r2SCAN+rVV10 predicts that La2 Na3 Pu1 Se6 [#12] has an electron mass (along b) of 9.6 m_e and an electron mass (at 9° from [10−1]) of 30 m_e. r2SCAN+rVV10 predicts that I4 Li1 Pa1 [#12] has an electron mass (along c) of 0.74 m_e, an electron mass (along b) of 1.7 m_e and an electron mass (normal to the bc plane) of 42 m_e. r2SCAN+rVV10 predicts that C6H3ONCl4 [#2] has an electron mass (at 17° from the normal to the ab plane) of 2.1 m_e and an electron mass (at 17° from a) of 3.2 m_e. r²SCAN predicts that NaP5 [Pnma] has an electron mass (along b) of 0.45 m_e, an electron mass (along c) of 0.71 m_e and an electron mass (along a) of 0.82 m_e. r2SCAN+U predicts that Mg14 O16 Sr1 V1 [#47] has an electron mass (along a) of 0.36 m_e, an electron mass (along b) of 0.36 m_e and an electron mass (along c) of 0.37 m_e. r2SCAN+U gives Fe1 O4 W1 [#60] an electron mass (along b) of 2.3 m_e, an electron mass (along a) of 5.0 m_e and an electron mass (along c) of 36 m_e. r2SCAN+rVV10 predicts that C13H11N [#4] has an electron mass (along b) of 1.7 m_e, an electron mass (at 2° from the normal to the bc plane) of 2.6 m_e and an electron mass (at 2° from c) of 8.9 m_e. r²SCAN predicts that Cd1 Hf1 O8 P2 [#12] has an electron mass (at 17° from [101]) of 0.52 m_e, an electron mass (at 8° from [10−1]) of 0.71 m_e and an electron mass (along b) of 0.77 m_e.